We ran DFT-PBE on Si2CGe (Pmn21) (-2.25% biaxial strain in the (001) plane, other dimensions held) (remark: doubtful) and found that its elastic strain energy is 13.72 meV/atom.
When orthorhombic Fe2PtNi9 (Cmmm, orthorhombic) (+1.6% uniaxial strain along [100], other dimensions held) is calculated with EAM (force field), the elastic strain energy is 2.604 meV/atom and the tension-positive uniaxial stress is 4.545 GPa.
We ran MACE-MPA-0 (machine-learned potential) on orthorhombic Fe4Co (Fmmm, orthorhombic) (+1% uniaxial strain along [010]) and found that its elastic strain energy is 1.044 meV/atom and its tension-positive uniaxial stress is 2.840 GPa.
When HfZr3CN3 (Amm2) (-3.6% uniaxial strain along [001]) is calculated with PET-OMat-S (machine-learned potential), the elastic strain energy is 25.35 meV/atom and the tension-positive uniaxial stress is -19.83 GPa.
When orthorhombic Fe4Ni3 (Immm, orthorhombic) (-2.4% biaxial strain in the (001) plane) is calculated with MEAM (force field), the elastic strain energy is 15.31 meV/atom and the mean biaxial stress (tension positive) is -9.057 GPa.
We ran DFT-PBE on monoclinic Ge2SSe3 (C2, monoclinic) (+1.6% uniaxial strain along [001]) and found that its elastic strain energy is 0.466 meV/atom and its tension-positive uniaxial stress is 0.328 GPa.
When rhombohedral perovskite BiAlO3 (+5.4% shear strain between [0001] and [1-100]) is calculated with PET-OMAD-S (machine-learned potential), the elastic strain energy is 6.547 meV/atom and the shear stress component is 3.387 GPa.
When tetragonal Sc2InN3 (I4/mmm, tetragonal) (-0.75% uniaxial strain along [001]) is calculated with SevenNet-0 (machine-learned potential), the elastic strain energy is 0.536 meV/atom and the tension-positive uniaxial stress is -1.928 GPa.